Within r2SCAN-D4/SMD//B3LYP-D4, the aqueous Si-Si bond oxidation reaction SiH$_{2}$(SiH$_{3}$)-SiH$_{3}$ + H$_{2}$O$_{2}$ (cluster model of silicon) (no supplementary explicit waters, 1 mol·L⁻¹ etchant, one-step oxidation pathway) (remark: this method missed its lab check; the change with temperature is unreliable; another saddle is lower in this method) is found to have a log10 of the Eyring rate per bond in s⁻¹ (80 °C, 1 mol/L of etchant) of -11.2. Within optB88-vdW//rev-vdW-DF2, *RhH(PF$_{3}$)$_{4}$ → *Rh(PF$_{3}$)$_{4}$ + *H on CO*-precovered Rh(111), 5.7 CO* nm⁻² (cell cross-section 1.57 nm^2) (remark: the same calculation in rev-vdW-DF2 missed its lab check on clean surfaces' barriers; any barrier to entering the layer is left out) is found to have an energy of the transition state relative to the gas-phase reactant of -1.16 eV. Within r²SCAN, interstitial Sn in amorphous SiOCN containing 11% H (charge state 0, averaged over the lowest-energy site in each cell) (remark: the glass is a bond-switching model) is found to have a Bader charge of Sn of 0.99 e and a net spin moment of 0.0 μB. Within r2SCAN+rVV10, Y/H co-substituted polar orthorhombic Hf$_{0.5}$Zr$_{0.5}$O$_{2}$, Y at 6.25% of the cation sublattice and H at 3.12% of the anion sublattice (stress-free, Hf$_{15}$Zr$_{15}$Y$_{2}$O$_{62}$H$_{2}$ SQS supercell, one configuration) is found to have an effective coordination number of Y of 6.9, a mean bond length of Y of 2.255 Å, an effective coordination number of Hf of 6.8, a mean bond length of Hf of 2.131 Å, an effective coordination number of Zr of 6.7 and a mean bond length of Zr of 2.143 Å. A Ga atom (bonded to 4 O; 3.24 Å from the defect) at interstitial H (charge +1; as a hydroxyl; nearest metals Ga at 2.5 Å, In at 2.6 Å, In at 2.9 Å, Ga at 3.1 Å and Ga at 3.2 Å) in non-crystalline In-Ga oxide of metal composition In:Ga = 1:1 was studied in r²SCAN (remark: not checked against measurements; a learned potential made the glass; without the cell's charged background, about 0.2 eV higher per unit of positive charge; with the core hole its sign may differ), where its initial-state Ga 1s binding-energy shift (relative to its element's mean in the defect-free film) equals -0.16 eV and its initial-state Ga 1s binding-energy shift (relative to the same atom without the defect) equals -0.01 eV. Within r²SCAN, an In atom (bonded to 4 O and 1 H; to 5 O without the defect; 2.04 Å from the defect) at an O vacancy holding two H (charge 0; as two H on metals; the missing O was bonded to 3 In; nearest metals In at 2.2 Å, In at 2.3 Å, In at 2.4 Å, In at 3.2 Å and In at 3.2 Å) in a-In$_{2}$O$_{3}$ (remark: such values missed their lab check, which had only other elements; a learned potential made the glass) is found to have a quadrupole coupling C_Q of ¹¹⁵In of -261 MHz and a field-gradient asymmetry η of 0.10. Within r2SCAN+rVV10, the reaction Ge-Ge + CH3OH → Ge-OCH3 + H-Ge of one molecule with one Ge-Ge bond in GeSe (amorphous) (one typical bond, r = 2.47 Å, attacked Ge with CN_Se = 2 and CN_Ge = 2, leaving Ge with CN_Se = 2 and CN_Ge = 2, leaving-atom angles to the bond 91°/102°/151°) (remark: barely checked against measurements; a learned potential made the glass; probably about 0.2 eV too low, to judge by coupled cluster on molecules) is found to have a transition-state energy (relative to the free gas and the empty glass) of 2.01 eV and an activation barrier (from the molecule's lowest state beside the bond) of 2.73 eV. Within RPBE, H diffusion along the coincidence interface of Cu(111) with N-terminated wurtzite AlN(000-1) (13:9 coincidence cell, rotation angle 13.9°, AlN strained by -2.2% and -2.2%) (remark: the same calculation in r2SCAN missed its lab check; an idealized interface; the cell's two interfaces act on each other across the thin layer) is found to have an energy of the substitutional H above the most stable state of H there of 0.00 eV. Within HSE, a carbon substitutional on oxygen complexed with lithium in an interstitial position (C$_{O}$–Li$_{i}$) in quartz (silicon dioxide) in P3$_{2}$21, No. 154 (charge 0, spin 1/2, about C1 symmetry, nucleus: Si with 3 O at 1.60 to 1.66 Å and 1 C at 1.86 Å, part of the defect, 1.86 Å from the atom with the most spin) (remark: the isotropic part lacks core polarization) is found to have an isotropic ²⁹Si hyperfine coupling a of 42.5 MHz and an axial ²⁹Si hyperfine coupling b (A∥ = a + 2b) of -1.24 MHz. the gas-phase ligand exchange RuF5 + AlI3 → RuF4I + AlFI2 was studied in PW6B95-D3(BJ)//ωB97X-D3(BJ) (remark: not checked against measurements), where its reaction enthalpy at 298 K equals -154.8 kJ/mol. the gas-phase dissociative ionization e⁻ + FeCpEt(CO)2 → FeCpEt(CO)⁺ + CO + 2 e⁻ was studied in r2SCAN-D4//ωB97X-D3(BJ) (remark: not checked against measurements), where its thermochemical threshold energy at 0 K equals 8.44 eV. Within r2SCAN on HSE06 geometries, a lead substitutional on aluminum (Pb$_{Al}$) in alpha-aluminium oxide (charge 0, spin 1/2, about C3 symmetry, nucleus: Al with 6 O at 1.88 to 1.96 Å, 2.96 Å from the atom with the most spin) (remark: the isotropic part lacks core polarization) is found to have an isotropic ²⁷Al hyperfine coupling a of -2.93 MHz and an axial ²⁷Al hyperfine coupling b (A∥ = a + 2b) of 0.36 MHz.